## H3SBr in R3m, +3% uniaxial strain along [1-100]
r²SCAN+D3(BJ) results
wavenumber of the lowest-lying optical phonon at the Brillouin zone centre (negative if imaginary): 101.4 cm-1

## VTe4 in P4/mcc
PBEsol results
wavenumber of the lowest-lying optical phonon at the Brillouin zone centre (negative if imaginary): -145.0 cm-1